| formula | symmetry | system | functional | remark | result | expt. |
|---|---|---|---|---|---|---|
| B2 RhFe | - | - | PW91 | - | electronic DOS in a window of about ±0.2 eV centered on the Fermi energy 1.024 states/eV per atom; average Fermi velocity 3.106 10⁵ m/s; spin polarization P close to the Fermi level -73.90 %; largest atomic spin magnetic moment 3.137 μ_B | ordered moment = 3.3 μB (CsCl type, for Fe, antiferromagnetic phase, neutron diffraction) |
| trigonal In3NPAs | P3m1 | (0001)-plane biaxial strain: +3% | GGA-PBE | - | electronic DOS in a window of about ±0.2 eV centered on the Fermi energy 0.102 states/eV per atom; strain-induced change in total energy 14.12 meV/atom; half-trace of the in-plane stress tensor (compression negative) 3.137 GPa | - |
| rhombohedral AgCuNiSn | R3m | external pressure of 10 GPa | GGA-PBEsol | - | electronic DOS in a window of about ±0.2 eV centered on the Fermi energy 0.389 states/eV per atom | - |
| monoclinic PdNi3Ag2Sn2 | Pm | - | r²SCAN | - | electronic DOS in a window of about ±0.2 eV centered on the Fermi energy 0.557 states/eV per atom | - |
| orthorhombic Ge4C | Imma | constrained to the Si4C lattice | GFN1-xTB (tight binding) | - | electronic DOS in a window of about ±0.2 eV centered on the Fermi energy 0.281 states/eV per atom | - |
| tetragonal Bi2TiAlO6 | P4/mmm | - | WC | - | electronic DOS in a window of about ±0.2 eV centered on the Fermi energy 0.287 states/eV per atom | - |
| trigonal Hf2MoN3 | P-3m1 | - | r²SCAN | - | electronic DOS in a window of about ±0.2 eV centered on the Fermi energy 0.435 states/eV per atom | - |
| PtCu5 | Cmmm | +2% uniaxial strain along [001] | r²SCAN | - | electronic DOS in a window of about ±0.2 eV centered on the Fermi energy 0.295 states/eV per atom; strain-induced change in total energy 1.598 meV/atom; tension-positive uniaxial stress 2.259 GPa | - |
| ZrReSi | P-62m | - | AM05 | - | electronic DOS in a window of about ±0.2 eV centered on the Fermi energy 0.266 states/eV per atom | - |
| CoPtFe | P3m1 | - | PW91 | - | electronic DOS in a window of about ±0.2 eV centered on the Fermi energy 1.133 states/eV per atom; average Fermi velocity 2.811 10⁵ m/s; spin polarization P close to the Fermi level -68.88 %; largest atomic spin magnetic moment 2.812 μ_B | - |
| Pb5C4Ge | R3m | - | rev-vdW-DF2 | - | electronic DOS in a window of about ±0.2 eV centered on the Fermi energy 0.197 states/eV per atom | - |
| hexagonal Ge3C | P6_3mc | (0001)-plane biaxial strain: +1.5% | GFN1-xTB (tight binding) | - | electronic DOS in a window of about ±0.2 eV centered on the Fermi energy 0.125 states/eV per atom; strain-induced change in total energy 4.387 meV/atom; half-trace of the in-plane stress tensor (compression negative) 2.435 GPa | - |
| hexagonal TiCoSi | P-62m | ε = -3% along [1-100], all other strain components zero | GGA-PBEsol | - | electronic DOS in a window of about ±0.2 eV centered on the Fermi energy 0.691 states/eV per atom | - |
| ζ′-Ag2Ga | - | - | GGA-PBE | - | electronic DOS in a window of about ±0.2 eV centered on the Fermi energy 0.280 states/eV per atom | - |
| trigonal VSnS4 | P-3m1 | uniaxial strain ∥ [1-100]: +1% | DFT-LDA | - | electronic DOS in a window of about ±0.2 eV centered on the Fermi energy 0.351 states/eV per atom; spin polarization P close to the Fermi level 73.72 %; largest atomic spin magnetic moment 0.985 μ_B | - |
| orthorhombic CePtSi2 | Cmcm | (100)-plane biaxial strain: -1% | GGA-PBE | doubtful | electronic DOS in a window of about ±0.2 eV centered on the Fermi energy 1.405 states/eV per atom | - |
| tetragonal Ga2PC2 | I4/mmm | constrained to the Ga2BC2 lattice | GGA-PBEsol | - | electronic DOS in a window of about ±0.2 eV centered on the Fermi energy 0.264 states/eV per atom | - |
| C15 CaPt2 | Fd-3m | - | r²SCAN | - | electronic DOS in a window of about ±0.2 eV centered on the Fermi energy 0.660 states/eV per atom; G_VRH 64.60 GPa; modulus of elasticity (Hill average) 169.3 GPa; second-order elastic constant C11 215.1 GPa; second-order elastic constant C12 115.3 GPa; second-order elastic constant C44 76.81 GPa | - |
| rhombohedral PtPdNi2 | R3m | - | GGA-PBEsol | - | electronic DOS in a window of about ±0.2 eV centered on the Fermi energy 1.541 states/eV per atom; average Fermi velocity 2.755 10⁵ m/s; spin polarization P close to the Fermi level -63.50 %; largest atomic spin magnetic moment 0.776 μ_B | - |
| TiVCo2 | Pmm2 | +1.2% biaxial strain in the (001) plane | DFT-LDA | - | electronic DOS in a window of about ±0.2 eV centered on the Fermi energy 1.354 states/eV per atom; average Fermi velocity 2.312 10⁵ m/s | - |
| tetragonal LaBiTi2O6 | P4/mmm | constrained to the LaBiAl2O6 lattice | rSCAN | - | electronic DOS in a window of about ±0.2 eV centered on the Fermi energy 0.511 states/eV per atom | - |
| ZnTe | P63/mmc | - | GGA-PBE | - | electronic DOS in a window of about ±0.2 eV centered on the Fermi energy 0.283 states/eV per atom; average Fermi velocity 5.063 10⁵ m/s; E − EZB 314.3 meV/atom | - |
| tetragonal Ti3Al5 | P4/mmm | - | revTPSS | - | electronic DOS in a window of about ±0.2 eV centered on the Fermi energy 0.645 states/eV per atom | - |
| monoclinic ordered NiGe0.5Si0.5 | P2_1/m | - | optB88-vdW | - | electronic DOS in a window of about ±0.2 eV centered on the Fermi energy 0.314 states/eV per atom | - |
| PtSi4 | P4/nbm | -4.5% uniaxial strain along [100] | PW91 | doubtful: the k-mesh, or the interpolation on it, may be too coarse | electronic DOS in a window of about ±0.2 eV centered on the Fermi energy 0.303 states/eV per atom | - |
| tetragonal PdCo3 | P4/mmm | - | SCAN | - | electronic DOS in a window of about ±0.2 eV centered on the Fermi energy 0.622 states/eV per atom; average Fermi velocity 4.666 10⁵ m/s; spin polarization P close to the Fermi level -53.39 %; largest atomic spin magnetic moment 1.987 μ_B | - |
| B2 CeMg | Pm-3m | - | GGA-PBE | doubtful | electronic DOS in a window of about ±0.2 eV centered on the Fermi energy 3.382 states/eV per atom; spin polarization P close to the Fermi level 62.73 %; second-order elastic constant C11 30.19 GPa | - |
| tetragonal indium phosphide | I4/mcm | - | r²SCAN | - | electronic DOS in a window of about ±0.2 eV centered on the Fermi energy 0.487 states/eV per atom | - |
| rhombohedral PbZnSiS4 | R3m | external pressure of 1.5 GPa | PBE+D3(BJ) | - | electronic DOS in a window of about ±0.2 eV centered on the Fermi energy 0.268 states/eV per atom | - |
| monoclinic Rh2NiCu2Al5 | C2/m | uniaxial strain ∥ [010]: +1.6% | RPBE | - | electronic DOS in a window of about ±0.2 eV centered on the Fermi energy 0.336 states/eV per atom; strain-induced change in total energy 2.285 meV/atom; tension-positive uniaxial stress 3.135 GPa | - |
| EuScAl8 | C2/m | -1.5% uniaxial strain along [010] | DFT-LDA | - | electronic DOS in a window of about ±0.2 eV centered on the Fermi energy 0.529 states/eV per atom; spin polarization P close to the Fermi level 15.45 %; largest atomic spin magnetic moment 6.514 μ_B; strain-induced change in total energy 0.667 meV/atom; tension-positive uniaxial stress -0.724 GPa | - |
| monoclinic CaTiCd4Sb4 | P2/m | uniaxial strain ∥ [010]: -2.4% | GGA-PBE | - | electronic DOS in a window of about ±0.2 eV centered on the Fermi energy 0.369 states/eV per atom; spin polarization P close to the Fermi level 81.73 %; largest atomic spin magnetic moment 1.868 μ_B | - |